First-principles data

* MgCd4S4Te [I-4m2], (100) surface, 8.6 Å film: WC (remark: doubtful: it includes the strain energy of another functional's geometry) surface formation energy 0.43 J/m^2